Computed values

Task: estimate the r2SCAN + SOC result for Cu2CdSnTe3Se [Cm] (remark: The undoped crystal's own electrons and holes change the coefficient by 10 μV/K or more up to 10¹⁹ per cm³ at 300 K, up to 10²⁰ at 600 K and up to 10²⁰ at 900 K, and the second set's often at heavier doping and lower temperature too. Those values, of which some even have their sign reversed, hang on the gap, and on giving electrons and holes the same relaxation time. r2SCAN usually makes a gap too narrow. HSE06 gives these bands a gap of 0.51 eV).
Answer: undoped electrical conductivity over relaxation time at room temperature 0.51 ×10¹⁸ per Ω m s, undoped electrical conductivity over relaxation time at 600 K 1.9 ×10¹⁸ per Ω m s and undoped electrical conductivity over relaxation time at 900 K 4.0 ×10¹⁸ per Ω m s

Q: What does r2SCAN give for CrLiRbO4 [P63]?
A: The position of the strongest infrared absorption band is 918 cm⁻¹, the infrared intensity IIR of the strongest IR-active phonon is 1538 km/mol, the total IR intensity is 3369 km/mol and the highest longitudinal-optic (LO) polar mode frequency is 993 cm⁻¹.

Task: estimate the r2SCAN + SOC result for electrons as charge carriers in MgPTe3 [C2/m] (remark: The undoped crystal's own electrons and holes change the coefficient by 10 μV/K or more up to 10¹⁸ per cm³ at 900 K, and the second set's often at heavier doping and lower temperature too. Those values hang on the gap, and on giving electrons and holes the same relaxation time. r2SCAN usually makes a gap too narrow. HSE06 gives these bands a gap of 1.44 eV).
Answer: absolute Seebeck coefficient S(T = 600 K) at doping level N = 1e+18 cm⁻³ -592 μV K⁻¹, absolute Seebeck coefficient S(T = 600 K) at doping level N = 1e+19 cm⁻³ -395 μV K⁻¹, absolute Seebeck coefficient S(T = 600 K) at doping level N = 1e+20 cm⁻³ -214 μV K⁻¹ and absolute Seebeck coefficient S(T = 600 K) at doping level N = 1e+21 cm⁻³ -80 μV K⁻¹

Task: estimate the r2SCAN result for Ba2As2O5 [P21/c] (at 300 K).
Answer: frequency ω at which the normalized cumulative κL reaches 50% 40 cm⁻¹ and frequency ω at which the normalized cumulative κL reaches 90% 127 cm⁻¹

Q: What does r2SCAN give for Ga3Rh [Cmcm]?
A: The ρ(300 K) is 34 μΩ·cm.

Task: estimate the r2SCAN result for Na2Ca2(CO3)3 [Amm2].
Answer: vibrational free energy at 50 K 97 meV per atom, vibrational free energy at 100 K 95 meV per atom, vibrational free energy at 200 K 86 meV per atom, vibrational free energy at 298 K 70 meV per atom, vibrational free energy at 600 K -9 meV per atom and vibrational free energy at 1000 K -165 meV per atom

Task: estimate the r2SCAN result for double perovskite NbSmSr2O6 (at 300 K).
Answer: wavenumber below which modes carry 50% of the heat in a polycrystal with 100 nm grains 69 cm⁻¹ and wavenumber below which modes carry 90% of the heat in a polycrystal with 100 nm grains 239 cm⁻¹

Q: What does r2SCAN and r2SCAN+rVV10 give for PaRbF6 [Cmme] (remark: has imaginary modes)?
A: The clamped-ion dielectric permittivity ε(∞) is 2.17, the index of refraction is 1.47, the optical birefringence is 0.139, the sub-bandgap reflectance is 0.036, the electronic polarisability is 9.85 Å³ per formula unit and the highest longitudinal-optic (LO) polar mode frequency is 580 cm⁻¹.